compound  space group  system  theory  result
CdAg2SiTeSe3  Cm  (0 0 1) face  DFT (r2SCAN)  surface energy 0.24 J/m²
ZnSiAsP  I212121  -  G₀W₀@r2SCAN (with r2SCAN's spin-orbit coupling added)  calculated least direct gap by G0W0 with spin-orbit coupling 1.96 eV; calculated excess of the least direct gap over the band gap by G0W0 with spin-orbit coupling 0.04 eV
Zn4Rh3  R-3  -  linear response in r2SCAN  electron-phonon coupling λ 0.17
layered CoLiO2  -  (0001) face, no spin  r2SCAN+U  surface energy 1.26 J/m²
NaGeBO4  I-4  (1 0 0) face  DFT (r2SCAN)  ionization potential 6.74 eV
CrDy3O6  R-3  -  Boltzmann equation in r2SCAN+U  share of the lattice thermal conductivity that is tunnelling between modes at 300 K by the Boltzmann equation in r2SCAN+U 2.40 %; mean width of the phonons, as a share of their frequency, at 300 K by the Boltzmann equation in r2SCAN+U 1.24 %
1T-RhTe2  -  -  rev-vdW-DF2  net magnetic moment 0.00 μB per atom
DyCsS2  P63/mmc  -  DFT (r2SCAN)  volume 29.0 Å³ per atom